PBEsol on HSE06 geometries run on alpha-GaN, substitutional Cr impurity at the Ga site (CrGa), charge +1, spin 1, about C3v symmetry, nucleus: Ga with 4 N at 1.93 to 1.99 Å, 3.2 Å from the atom with the most spin, mean of 6 alike finished: ⁶⁹Ga nuclear quadrupole coupling eQV_zz/h = 14.6 MHz, local spin population from Voronoi analysis = 0.009 electrons